Formula & System & Theory & Remark & Result \\
\hline
β-Ga2O3 (C2/m) with H on 2.78% of the O sites (1.6×10²¹ cm⁻³) & periodic array of neutral dopants, site beside 3 Ga (1 of them tetrahedral), at the undoped r2SCAN lattice, site symmetry m & DFT (r2SCAN) & not checked against measurements; another form is close in energy, and other methods may prefer it & change from spin-orbit coupling in the Fermi level's depth in the band (undoped host with as many electrons in rigid bands) 0.000 eV \\
F-43m InP with [S_P] = 1.2×10²¹ cm⁻³ (6.25% of P sites) & ordered array of charge-neutral dopants, undoped lattice constants from r2SCAN+rVV10 & DFT (r2SCAN) & not checked against measurements & change from spin-orbit coupling in the Fermi level's depth in the band (undoped host with as many electrons in rigid bands) -0.002 eV \\
2H-MoTe$_2$:Nb (P63/mmc, 12.5% Mo-site substitution, [Nb] = 1.6×10²¹ cm⁻³) & bulk layered material, neutral dopants in a periodic supercell, r2SCAN+rVV10 lattice constants of the pristine host & r2SCAN on r2SCAN+rVV10 geometries & not checked against measurements & change from spin-orbit coupling in the Fermi level's depth in the band (undoped host with as many holes in rigid bands) -0.008 eV \\
GaAs (space group F-43m) doped with 6.9×10²⁰ cm⁻³ Sn occupying 3.12% of the Ga sublattice & periodic arrangement of neutral dopant atoms, cell size and shape as in the undoped r2SCAN bulk & DFT (r2SCAN) & not checked against measurements & change from spin-orbit coupling in the Fermi level's depth in the band (undoped host with as many electrons in rigid bands) -0.001 eV \\
Ge (Fd-3m) doped with 1.56 at.% substitutional As (6.8×10²⁰ cm⁻³) & periodic array of neutral dopants, at the undoped r2SCAN lattice, conduction band edge taken at L & DFT (r2SCAN) & not checked against measurements & change from spin-orbit coupling in the Fermi level's depth in the band (undoped host with as many electrons in rigid bands) 0.000 eV \\
heavily doped β-Ga$_2$O$_3$ (C2/m) in which Ta occupies 1.67% of the Ga positions (N_Ta = 6.3×10²⁰ cm⁻³) & periodic array of neutral dopants, site beside 6 O, at the undoped r2SCAN lattice & DFT (r2SCAN) & not checked against measurements & change from spin-orbit coupling in the Fermi level's depth in the band (undoped host with as many electrons in rigid bands) 0.000 eV \\
tetragonal SnO$_2$ (P42/mnm) with 2.08% of the O atoms replaced by Br (1.1×10²¹ cm⁻³) & periodic array of neutral dopants, at the undoped r2SCAN lattice, site symmetry m & DFT (r2SCAN) & not checked against measurements; another form is close in energy, and other methods may prefer it & change from spin-orbit coupling in the Fermi level's depth in the band (undoped host with as many electrons in rigid bands) -0.001 eV \\
SiGe (space group F-43m) doped with 3.7×10²⁰ cm⁻³ Al occupying 1.56% of the Si sublattice & neutral dopants arranged periodically in an ordered alloy, cell fixed to the undoped r2SCAN cell & DFT (r2SCAN) & not checked against measurements & change from spin-orbit coupling in the Fermi level's depth in the band (undoped host with as many holes in rigid bands) 0.053 eV \\
GaAs (F-43m) with Ge on 3.12% of the As sites (6.9×10²⁰ cm⁻³) & periodic array of neutral dopants, at the undoped r2SCAN lattice & DFT (r2SCAN) & not checked against measurements & change from spin-orbit coupling in the Fermi level's depth in the band (undoped host with as many holes in rigid bands) 0.097 eV \\
WS$_2$ (2H polytype, P63/mmc) containing 7.7×10²⁰ Nb atoms per cm³ on 4.17% of its W lattice sites & bulk layered material, neutral dopants in a periodic supercell, r2SCAN+rVV10 lattice constants of the pristine host & r2SCAN on r2SCAN+rVV10 geometries & not checked against measurements & change from spin-orbit coupling in the Fermi level's depth in the band (undoped host with as many holes in rigid bands) -0.001 eV \\
InAs (space group F-43m) doped with 2.8×10²⁰ cm⁻³ C occupying 1.56% of the As sublattice & ordered array of charge-neutral dopants, undoped lattice constants from r2SCAN+rVV10 & DFT (r2SCAN) & not checked against measurements & change from spin-orbit coupling in the Fermi level's depth in the band (undoped host with as many holes in rigid bands) 0.083 eV \\
ZnO (P63mc) with Br on 6.25% of the O sites (2.6×10²¹ cm⁻³) & periodic array of neutral dopants, at the undoped r2SCAN lattice & DFT (r2SCAN) & not checked against measurements & change from spin-orbit coupling in the Fermi level's depth in the band (undoped host with as many electrons in rigid bands) 0.000 eV \\
MoSe$_2$ (2H polytype, P63/mmc) containing 3.2×10²⁰ Ta atoms per cm³ on 2% of its Mo lattice sites & bulk layered material, neutral dopants in a periodic supercell, r2SCAN+rVV10 lattice constants of the pristine host & r2SCAN on r2SCAN+rVV10 geometries & not checked against measurements & change from spin-orbit coupling in the Fermi level's depth in the band (undoped host with as many holes in rigid bands) 0.001 eV \\
ZnO (P63mc) with Hf on 6.25% of the Zn sites (2.6×10²¹ cm⁻³) & periodic array of neutral dopants, at the undoped r2SCAN lattice & DFT (r2SCAN) & not checked against measurements & change from spin-orbit coupling in the Fermi level's depth in the band (undoped host with as many electrons in rigid bands) 0.001 eV \\
2H-WS$_2$:As (P63/mmc, 6.25% S-site substitution, [As] = 2.3×10²¹ cm⁻³) & bulk layered material, neutral dopants in a periodic supercell, r2SCAN+rVV10 lattice constants of the pristine host & r2SCAN on r2SCAN+rVV10 geometries & not checked against measurements & change from spin-orbit coupling in the Fermi level's depth in the band (undoped host with as many holes in rigid bands) -0.058 eV \\
In-substituted Si (Fd-3m, dopant site fraction 3.12%, dopant density 1.5×10²¹ cm⁻³) & periodic arrangement of neutral dopant atoms, cell size and shape as in the undoped r2SCAN bulk & DFT (r2SCAN) & not checked against measurements & change from spin-orbit coupling in the Fermi level's depth in the band (undoped host with as many holes in rigid bands) 0.015 eV \\
Zr-doped β-Ga$_2$O$_3$ (C2/m, 4.17% of Ga sites substituted, 1.6×10²¹ cm⁻³) & periodic array of neutral dopants, site beside 6 O, at the undoped r2SCAN lattice, site symmetry m & DFT (r2SCAN) & not checked against measurements & change from spin-orbit coupling in the Fermi level's depth in the band (undoped host with as many electrons in rigid bands) 0.000 eV \\
InP (space group F-43m) doped with 7.3×10²⁰ cm⁻³ Sn occupying 3.7% of the In sublattice & ordered array of charge-neutral dopants, undoped lattice constants from r2SCAN+rVV10 & DFT (r2SCAN) & not checked against measurements & change from spin-orbit coupling in the Fermi level's depth in the band (undoped host with as many electrons in rigid bands) -0.002 eV \\
Ga-substituted Ge (Fd-3m, dopant site fraction 3.12%, dopant density 1.4×10²¹ cm⁻³) & periodic array of neutral dopants, at the undoped r2SCAN lattice, conduction band edge taken at L & DFT (r2SCAN) & not checked against measurements & change from spin-orbit coupling in the Fermi level's depth in the band (undoped host with as many holes in rigid bands) 0.092 eV \\
4H-SiC (P63mc) with Ga on 2.08% of the Si sites (1.0×10²¹ cm⁻³) & periodic array of neutral dopants, site beside 4 C (hexagonal), at the undoped r2SCAN lattice, site symmetry 3m & DFT (r2SCAN) & not checked against measurements; another form is close in energy, and other methods may prefer it & change from spin-orbit coupling in the Fermi level's depth in the band (undoped host with as many holes in rigid bands) 0.004 eV \\
3C-SiC (F-43m) with As on 0.926% of the C sites (4.5×10²⁰ cm⁻³) & periodic array of neutral dopants, at the undoped r2SCAN lattice & DFT (r2SCAN) & not checked against measurements & change from spin-orbit coupling in the Fermi level's depth in the band (undoped host with as many electrons in rigid bands) -0.001 eV \\
SiGe (space group F-43m) doped with 7.3×10²⁰ cm⁻³ Al occupying 3.12% of the Si sublattice & neutral dopants arranged periodically in an ordered alloy, cell fixed to the undoped r2SCAN cell & DFT (r2SCAN) & not checked against measurements & change from spin-orbit coupling in the Fermi level's depth in the band (undoped host with as many holes in rigid bands) 0.055 eV \\
Si$_3$Ge (space group P-4m2) in which B replaces 2.08% of the Ge atoms (2.5×10²⁰ cm⁻³) & neutral dopants arranged periodically in an ordered alloy, cell fixed to the undoped r2SCAN cell & DFT (r2SCAN) & not checked against measurements & change from spin-orbit coupling in the Fermi level's depth in the band (undoped host with as many holes in rigid bands) 0.035 eV \\
InAs (space group F-43m) doped with 5.6×10²⁰ cm⁻³ Ge occupying 3.12% of the As sublattice & ordered array of charge-neutral dopants, undoped lattice constants from r2SCAN+rVV10 & DFT (r2SCAN) & not checked against measurements & change from spin-orbit coupling in the Fermi level's depth in the band (undoped host with as many holes in rigid bands) 0.095 eV \\
Si$_3$Ge:Ga (P-4m2, 12.5% of Ge sites, [Ga] = 1.5×10²¹ cm⁻³) & neutral dopants arranged periodically in an ordered alloy, cell fixed to the undoped r2SCAN cell & DFT (r2SCAN) & not checked against measurements & change from spin-orbit coupling in the Fermi level's depth in the band (undoped host with as many holes in rigid bands) 0.037 eV \\
InP (space group F-43m) doped with 6.1×10²⁰ cm⁻³ S occupying 3.12% of the P sublattice & ordered array of charge-neutral dopants, undoped lattice constants from r2SCAN+rVV10 & DFT (r2SCAN) & not checked against measurements & change from spin-orbit coupling in the Fermi level's depth in the band (undoped host with as many electrons in rigid bands) -0.003 eV \\
2H-MoSe$_2$:As (P63/mmc, 6.25% Se-site substitution, [As] = 2.0×10²¹ cm⁻³) & bulk layered material, neutral dopants in a periodic supercell, r2SCAN+rVV10 lattice constants of the pristine host & r2SCAN on r2SCAN+rVV10 geometries & not checked against measurements & change from spin-orbit coupling in the Fermi level's depth in the band (undoped host with as many holes in rigid bands) -0.015 eV \\
MoSe$_2$ (2H polytype, P63/mmc) containing 5.0×10²⁰ P atoms per cm³ on 1.56% of its Se lattice sites & bulk layered material, neutral dopants in a periodic supercell, r2SCAN+rVV10 lattice constants of the pristine host & r2SCAN on r2SCAN+rVV10 geometries & not checked against measurements & change from spin-orbit coupling in the Fermi level's depth in the band (undoped host with as many holes in rigid bands) 0.002 eV \\
Ge (Fd-3m) with Al on 0.463% of the Ge sites (2.0×10²⁰ cm⁻³) & periodic array of neutral dopants, at the undoped r2SCAN lattice, conduction band edge taken at L & DFT (r2SCAN) & not checked against measurements & change from spin-orbit coupling in the Fermi level's depth in the band (undoped host with as many holes in rigid bands) 0.084 eV \\
2H-MoS2 (P63/mmc) with Nb on 12.5% of the Mo sites (2.3×10²¹ cm⁻³) & bulk layered crystal, periodic array of neutral dopants, at the undoped r2SCAN+rVV10 lattice & r2SCAN on r2SCAN+rVV10 geometries & not checked against measurements & change from spin-orbit coupling in the Fermi level's depth in the band (undoped host with as many holes in rigid bands) -0.013 eV \\
MoS$_2$ (2H polytype, P63/mmc) containing 3.7×10²⁰ Nb atoms per cm³ on 2% of its Mo lattice sites & bulk layered material, neutral dopants in a periodic supercell, r2SCAN+rVV10 lattice constants of the pristine host & r2SCAN on r2SCAN+rVV10 geometries & not checked against measurements & change from spin-orbit coupling in the Fermi level's depth in the band (undoped host with as many holes in rigid bands) 0.000 eV \\
Ti-doped β-Ga$_2$O$_3$ (C2/m, 4.17% of Ga sites substituted, 1.6×10²¹ cm⁻³) & periodic array of neutral dopants, site beside 6 O, at the undoped r2SCAN lattice, site symmetry m & DFT (r2SCAN) & not checked against measurements; dopant states pin the Fermi level, so the carrier count is an estimate & change from spin-orbit coupling in the Fermi level's depth in the band (undoped host with as many electrons in rigid bands) 0.000 eV \\